r2SCAN+rVV10 gives the reaction TiCl4 → TiCl3* + Cl* on model ruthenium native oxide, disordered RuO2 on Ru(0001), OH density 3.8 per nm² (1.57 nm² cell) (remark: a structure isn't fully relaxed; its electronic state is in doubt; one patch of a glass that a learned potential made; the reference surface relaxed to a lower form) a dTS(Ti–Cl) of the bond cleaved in the reaction of 4.38 angstrom and a lower bound on the imaginary frequency of the transition state of 133 cm^-1.

r2SCAN+rVV10 predicts that the etch step *TiCl2 + HCl(g) → *TiCl2-Cl + H (on 1 O) (HCl splitting its H-Cl bond) on rutile TiO2(110) after chlorination to a terminal Cl density of 2.6/nm² and a bridging Cl density of 2.6/nm² (at a site where one Ti atom starts bonded to O at 1.83, O at 1.84, O at 1.96, O at 2.01, Cl at 2.47, Cl at 2.50 Å, 1.15 nm² cell) (remark: includes the strain of a crowded layer; sensitive to the slab's thickness; the saddle covers only a later part of the step) has a Ti-Cl separation at the saddle point (bond formed in the reaction) of 2.85 angstrom, a Cl-H separation at the saddle point (bond broken in the reaction) of 1.39 angstrom and a lower bound on the magnitude of the transition-state imaginary frequency of 305 cm^-1.